First-principles data

| formula | case | functional | remark | result |
|---|---|---|---|---|
| gaseous GaClI2 | name: chlorodiiodogallium | ωB97M-V//ωB97X-D3(BJ) | not checked against measurements; probably a little low, as the bonds to iodine come out too short | EA_v 0.78 eV; vertical electron detachment energy of the anion 3.10 eV |
| gaseous ZnI2 | name: zinc diiodide | ωB97M-V//ωB97X-D3(BJ) | not checked against measurements; probably a little low, as the bonds to iodine come out too short | EA_v 0.36 eV; vertical electron detachment energy of the anion 2.34 eV |
| gaseous GeH2I | name: iodogermyl radical | B2GP-PLYP-D3(BJ)//ωB97X-D3(BJ) | not checked against measurements; probably a little low, as the bonds to iodine come out too short | EA_v 1.62 eV; vertical electron detachment energy of the anion 2.97 eV |
| gaseous PdO | name: palladium monoxide | B2GP-PLYP-D3(BJ)//ωB97X-D3(BJ) | not checked against measurements; spin-contaminated | EA_v 1.31 eV; adiabatic electron affinity (EA_a) 1.33 eV; vertical electron detachment energy of the anion 1.33 eV |